Calculated properties

- alpha-Bi2Te3, Ag at an interstitial site (Ag_{i}): r2SCAN+rVV10 net atomic charge of Ag from Bader analysis, defect charge state +1 0.20 e
- Al7BN8 (Cm, #8), Ag replacing Al (AgAl), ordered-alloy cell, site 4b, N coordination number 4, mean interatomic distance to these N atoms 1.90 Å: r²SCAN net atomic charge of Ag from Bader analysis, defect charge state +3 0.69 e, net atomic charge of Ag from Bader analysis, defect charge state +2 0.53 e, net atomic charge of Ag from Bader analysis, defect charge state -2 0.28 e
- AlGaSb2 (P-4m2, #115), Ag replacing Al (AgAl), chemically ordered alloy: r2SCAN+rVV10 net atomic charge of Ag from Bader analysis, defect charge state -1 -0.16 e, net atomic charge of Ag from Bader analysis, defect charge state -2 -0.17 e
- trigonal LiNbO3, Ag at an interstitial site (Ag_{i}): r²SCAN (remark: the guest may have taken a host atom's site) net atomic charge of Ag from Bader analysis, defect charge state +5 1.58 e, net atomic charge of Ag from Bader analysis, defect charge state +4 1.41 e, net atomic charge of Ag from Bader analysis, defect charge state +2 1.03 e, net atomic charge of Ag from Bader analysis, defect charge state +1 0.69 e